DFT results

We ran r²SCAN on Y3GeSi5 [P-62m] and found that its computed electronic band gap is 0.00 eV.
When Sc₂CuAgTe₄ [R3m] (temperature: 300) is calculated with Boltzmann equation in r2SCAN, the Tr(κL)/3 at 300 K from DFT (r2SCAN) and the Boltzmann transport equation is 1.44 W/m-K, the smallest principal value of the lattice thermal conductivity tensor at 300 K from the Boltzmann transport equation with r²SCAN is 1.06 W/m-K, the lattice thermal conductivity anisotropy ratio κ_max/κ_min at 300 K (BTE, r2SCAN) is 1.54, the average phonon broadening relative to mode frequency at 300 K from the BTE with the r2SCAN functional is 4.72 % and the fractional contribution of intermode tunnelling to κph at T = 300 K from the phonon Boltzmann equation in r2SCAN is 9.43 %.
When BiGa₂Sb [I4̄2d] is calculated with r2SCAN+rVV10, the bulk modulus B is 50 GPa.
When Ca2InAl2Si3O12F [P21/m] is calculated with r²SCAN, the average volume per atom is 11.3 Å³/atom.
When AgScS2 [P-3m1] is calculated with G0W0 from r2SCAN (with r2SCAN's spin-orbit coupling added), the smallest direct bandgap in single-shot GW (G₀W₀) with spin–orbit effects is 2.37 eV and the computed energy of the minimum direct gap above Eg in G₀W₀ with SO coupling is 0.32 eV.
We ran GGA-PBEsol on In₆SnO₁₄H₇ [P1] (compare: mixture) and found that its Eg (PBEsol) is 0.00 eV.
We ran r2SCAN+D4 on GeSi₂As [P3̄m1] and found that its bulk modulus B is 48 GPa.
We ran TASK on YAuO2 [R-3m] and found that its computed offset of the lowest direct gap above the band gap from the TASK meta-GGA is 0.02 eV.
We ran full matrix elements in PBEsol, on HSE06's bands on ZnBe3Se4 [I-42m] (carriers: holes) and found that its hole mobility calculated with full matrix elements is 140 cm² V⁻¹ s⁻¹.
We ran Boltzmann equation in r2SCAN on Li₆C₃Cl₂ [P2₁/c] and found that its fractional contribution of intermode tunnelling to κph at T = 300 K from the phonon Boltzmann equation in r2SCAN is 33.22 %, its lattice thermal conductivity anisotropy ratio κ_max/κ_min at 300 K (BTE, r2SCAN) is 1.18, its smallest principal value of the lattice thermal conductivity tensor at 300 K from the Boltzmann transport equation with r²SCAN is 1.72 W/m-K, its average phonon broadening relative to mode frequency at 300 K from the BTE with the r2SCAN functional is 6.80 % and its orientationally averaged κ_lat at 300 K from r2SCAN is 1.9 W/m-K.
We ran r²SCAN on Al₃Mg₂Si₅ [Pm] and found that its ρ is 2.38 g/cm3, its formation energy with respect to competing phases is 129 meV/atom, its cohesive energy Ec is 3.69 eV per atom and its DOS at the Fermi level is 0.18 per eV per atom.
When TcMo₄SiB₂ [Fmm2] is calculated with isotropic Eliashberg theory in r2SCAN, the isotropic Eliashberg Tc is 12.3 K.
When Pd₂LiAs (210) [Fm3̄m] is calculated with GGA-PBEsol (remark: perhaps lowered by a distortion), the specific surface energy is 0.92 J/m^2.
When PaBO4 [I41/amd] (temperature: 300) is calculated with HSE, the lattice thermal conductivity along the most conductive direction at 300 K from the Boltzmann transport equation with HSE06 is 15.12 W/m-K, the mean phonon thermal conductivity κph at 300 K for isotopically pure material (Boltzmann transport, HSE06) is 12.24 W/m-K, the fraction of the scattering of heat-carrying phonons arising from four-phonon (4ph) processes in an HSE06 Boltzmann transport calculation at 300 K is 4.3 %, the phonon mean free path at 50% cumulative lattice thermal conductivity at 300 K (BTE, HSE06) is 37.3 nm, the aa component of the lattice thermal conductivity tensor at 300 K (phonon Boltzmann equation, DFT-HSE06) is 10.73 W/m-K and the κ_lat along the b axis at 300 K from the phonon Boltzmann equation in HSE06 is 10.73 W/m-K.
When Al₂BeGeN₄ [Pmn2₁] is calculated with r²SCAN, the formation enthalpy is -1.18 eV per atom.
We ran r2SCAN+rVV10 on Cs2HgSnSe4 [I-42m] and found that its bulk modulus B is 23 GPa.